Simulation summary

transition-state theory on ωB97M-V//r²SCAN+rVV10 gives the reaction Ru(tmm)(CO)3 → Ru(tmm)(CO)2* + CO (Ru(tmm)(CO)3 = tricarbonyl(trimethylenemethane)ruthenium) at a full inhibitor layer of bis(dimethylamino)dimethylsilane (bound by SiMe2(NMe2)2 + H* → SiC4H12N* + C2H7N; 0.7 per nm²) on methylated amorphous SiO2 (a model of SiOCH), with 2.8 Si-CH3 and 1.4 OH per nm² (1.45 nm² cell, gas at 10 Pa) (remark: not checked against measurements; from a constrained structure, not a true saddle; one patch of a glass that a learned potential made; the constraint may raise the top; the slab may have a lower form; with estimated vibrations) a log10(net TOF / s⁻¹) at 150 °C, without competing reactions of -25.4, a log10(net TOF / s⁻¹) at 250 °C, without competing reactions of -20.7 and a log10(net TOF / s⁻¹) at 350 °C, without competing reactions of -17.4.